Within DFT-HSE06, an O-site vacancy in ordered Hf0.5Zr0.5O2 (space group P21) (site at 0.43 0.14 0.37, multiplicity 2, Wyckoff letter a) (remark: further charges may be stable) is found to have a transition level above valence band (+2/+1) of 3.66 eV, a transition level below conduction band (+2/+1) of 2.07 eV, a transition level above valence band (+1/0) of 4.10 eV, a transition level below conduction band (+1/0) of 1.63 eV, a transition level above valence band (0/-1) of 5.05 eV and a transition level below conduction band (0/-1) of 0.68 eV.